Q: What does mBEEF give for I substituting for Te (next to 3 Cu and 1 Sn) in Cu2SnTe3 [Cm] (1 in 15)?
A: The density of states within about 0.4 eV of the Fermi energy is 0.252 states/eV per atom.

Q: What does PBEsol give for a neutral La-on-Rh antisite in LaRh2Zn3 [P6/mmm] (36-atom cell)?
A: The density of states within about 0.4 eV of the Fermi energy is 0.551 states/eV per atom.

Task: estimate the LDA result for MgLa14Bi [P4/mmm].
Answer: density of states within about 0.4 eV of the Fermi energy 1.475 states/eV per atom

Q: What does HSE12s+SOC give for Ta substituting for Nb (3-fold site) in NbN [P-62m] (1 in 18)?
A: The density of states within about 0.4 eV of the Fermi energy is 0.104 states/eV per atom.

Q: What does rev-vdW-DF2 give for a neutral Ru interstitial in BaRu2Ge2 [Fddd] (30-atom cell)?
A: The density of states within about 0.4 eV of the Fermi energy is 0.484 states/eV per atom.

Task: estimate the r2SCAN result for the (110) surface of WCrB2 [I41md] (4.3 Å film).
Answer: density of states within about 0.4 eV of the Fermi energy 0.523 states/eV per atom

Q: What does r2SCAN give for an Au-for-Pd substitution (AuPd) (next to 8 Pd and 4 Ti) in ScTiPd6 [P4/mmm] (1 in every 24 substituted) (remark: doubtful)?
A: The density of states within about 0.4 eV of the Fermi energy is 0.421 states/eV per atom.

Q: What does PBEsol give for YScAl2 [P4/mmm]?
A: The density of states within about 0.4 eV of the Fermi energy is 0.482 states/eV per atom, the G_VRH is 39.22 GPa, the aggregate Young's modulus Y (VRH) is 99.92 GPa, the mixing enthalpy with respect to Pm-3m YAl and Pm-3m ScAl is 34.62 meV/atom, the νH is 0.274 and the polycrystalline longitudinal sound velocity is 5.789 km s⁻¹.

Task: estimate the r2SCAN result for a neutral vanadium vacancy defect (Va_V) in VPd2NiGe2 [P-4m2] (24-atom supercell).
Answer: density of states within about 0.4 eV of the Fermi energy 0.567 states/eV per atom, spin polarization P close to the Fermi level -10.14 %, net spin magnetisation per cell 9.956 μ_B and maximum local spin moment 2.157 μ_B

Q: What does HSE06 give for Ba4AgZn [P4/mmm]?
A: The density of states within about 0.4 eV of the Fermi energy is 0.918 states/eV per atom, the G_VRH is 9.35 GPa, the aggregate Young's modulus Y (VRH) is 22.99 GPa, the elastic stiffness c11 is 31.41 GPa, the elastic stiffness c12 is 6.55 GPa and the elastic stiffness c13 is 6.46 GPa.

Q: What does HSE12s give for a C-for-B substitution (CB) in LaOs2B2 [Fddd] (1 in every 12 substituted)?
A: The density of states within about 0.4 eV of the Fermi energy is 0.278 states/eV per atom.

Q: What does PBEsol give for a N-for-O substitution (NO) in Hf3ZrO [Pm-3m] (with 12.5% nitrogen)?
A: The density of states within about 0.4 eV of the Fermi energy is 0.746 states/eV per atom.

Q: What does r²SCAN+D3(BJ)-ATM give for an Ir-for-Si substitution (IrSi) in C54 TiSi2 (1 in every 24 substituted)?
A: The density of states within about 0.4 eV of the Fermi energy is 0.396 states/eV per atom.

Task: estimate the r2SCAN result for Zr6B2CS3 [C2/m].
Answer: density of states within about 0.4 eV of the Fermi energy 0.319 states/eV per atom

Task: estimate the r2SCAN result for a Bi-for-Hf substitution (Bi_Hf) in HfVS4 [P-3m1] (1 in every 6 substituted).
Answer: density of states within about 0.4 eV of the Fermi energy 0.456 states/eV per atom, spin polarization P close to the Fermi level 73.03 %, net spin magnetisation per cell 6.131 μ_B and maximum local spin moment 1.309 μ_B

Task: estimate the r²SCAN+rVV10 result for neutral C in an interstitial position (C_i) in CoNi7 [P-6m2] (24-atom supercell).
Answer: density of states within about 0.4 eV of the Fermi energy 1.229 states/eV per atom, spin polarization P close to the Fermi level -72.73 % and maximum local spin moment 2.056 μ_B